Formula, Space group, Functional, Remark, Formation energy [eV/atom], experimental value
Li7Mg, P-6m2, r²SCAN, -, 0.0, -
ScInO3, R-3c, SevenNet-l3i5 (machine-learned potential), -, -2.4, -
InB2N3, Fmm2, rev-vdW-DF2, -, -0.6, -
InN₆Sc₄Y, Pm, r²SCAN, doubtful: it includes the strain energy of another functional's geometry, -1.7, -
WC-type CTa, P6̄m2, PET-OMat-S (machine-learned potential), -, -0.2, CTa (Fm-3m): formation enthalpy = -144.63 kJ/mol (298 K)
AgAlCu₅Sn, R3m, r²SCAN, doubtful: it includes the strain energy of another functional's geometry, 0.0, -
AlGaInSb₃, Imm2, LDA, -, -0.1, -
MgNiO₄Pd₂, C2/m, r²SCAN, doubtful: it includes the strain energy of another functional's geometry, -1.3, -
Cl₂PRb₅, P4/mmm, PET-MAD-S 1.6 (machine-learned potential), -, -1.1, -
W3GeSi5, Cm, r²SCAN+rVV10, doubtful: it includes the strain energy of another functional's geometry, -0.2, -
Hf₂O₆Zr, Immm, SevenNet-l3i5 (machine-learned potential), -, -3.4, -
Cl₆K₂WZr, P3̄m1, r²SCAN, doubtful: it includes the strain energy of another functional's geometry, -1.5, -
NbPt₃SSe₇, Pm, GGA-PBE, doubtful: it includes the strain energy of another functional's geometry, -0.4, -
AgW₄, I4/m, GGA-PBEsol, doubtful: it includes the strain energy of another functional's geometry, 0.5, -
F₄FeMn, Cmmm, revPBE, -, -2.3, -
As₃GaIn₄P₂, R3m, rSCAN, doubtful: it includes the strain energy of another functional's geometry, -0.4, -
AlInSb₆Sc₂Y₂, P2/m, GGA-PBEsol, -, -0.6, -
K2AgVSe4, Fddd, TPSS, doubtful: it includes the strain energy of another functional's geometry, -0.8, -
CoO₅ScSr₂, Ima2, PBE+U, -, -2.9, -
LaFe3B4O12, C2, PBE+U, -, -2.6, -
Fe₂Ni₂PdPt₃, Cmmm, GGA-PBEsol, -, -0.2, -
YSc6InN8, Pm, SevenNet-l3i5 (machine-learned potential), -, -1.6, -
SeTe₂Zn₃, I4̄m2, r²SCAN+rVV10+SOC, -, -0.6, -
FeNi, Imma, SevenNet-0 (machine-learned potential), -, 0.0, -